{"compound": "NbScSe4", "space_group": "P-6m2, #187", "method": "PBE+D3(BJ)", "lowest ω_opt(Γ) (< 0 if imaginary) [cm-1]": 17.04}
{"compound": "hcp Ti", "method": "DFT (LDA)", "lowest ω_opt(Γ) (< 0 if imaginary) [cm-1]": 107.3}